Computed values

At the r2SCAN+U level, cubic IrMnBa₂O₆ (Fm3̄m) shows an average Ba Bader charge of 1.60 e, an average Mn Bader charge of 1.62 e, an average Ir Bader charge of 2.21 e and an average O Bader charge of -1.17 e.
According to r2SCAN, tetragonal SnCo₂U₂ (P4/mbm) has an average U Bader charge of 1.09 e, an average Co Bader charge of -0.85 e and an average Sn Bader charge of -0.48 e.
According to r2SCAN+rVV10, monoclinic BiY₆Te₅ (C2/m) has an average Y Bader charge of 1.64 e, an average Bi Bader charge of -1.81 e and an average Te Bader charge of -1.61 e.
At the r2SCAN level, tetragonal Al₂ZnCu₅ (P4/mmm) shows an average Cu Bader charge of -0.64 e, an average Zn Bader charge of 0.08 e and an average Al Bader charge of 1.56 e.
At the r2SCAN level, orthorhombic Cu₁₃Pd₃ (Amm2) shows an average Pd Bader charge of -0.37 e and an average Cu Bader charge of 0.09 e.
At the r2SCAN level, cubic NbCa₆O₈ (Fm3̄m) shows an average Ca Bader charge of 1.54 e, an average Nb Bader charge of 2.40 e and an average O Bader charge of -1.46 e.
According to r2SCAN+rVV10, Cs2CaYbBi2 (P-4m2) has an average Cs Bader charge of 0.67 e, an average Ca Bader charge of 1.35 e, an average Yb Bader charge of 1.23 e and an average Bi Bader charge of -1.97 e.
At the r2SCAN+rVV10 level, monoclinic BiAgCaTe₃ (P2₁/m) shows an average Ag Bader charge of 0.03 e, an average Ca Bader charge of 1.48 e, an average Bi Bader charge of 0.88 e and an average Te Bader charge of -0.80 e.
At the r2SCAN level, cubic OsSe₂ (Pa3̄) shows an average Os Bader charge of 0.40 e and an average Se Bader charge of -0.20 e.
According to r2SCAN, CuSc2Se4 (Fd-3m) has an average Cu Bader charge of 0.56 e, an average Sc Bader charge of 1.78 e and an average Se Bader charge of -1.03 e.
At the r2SCAN level, monoclinic Zn₆Au₂Rh (C2/m) shows an average Rh Bader charge of -0.73 e, an average Au Bader charge of -0.67 e and an average Zn Bader charge of 0.35 e.
According to r2SCAN, Sc4O4S3 (Amm2) has an average Sc Bader charge of 2.04 e, an average O Bader charge of -1.35 e and an average S Bader charge of -0.92 e.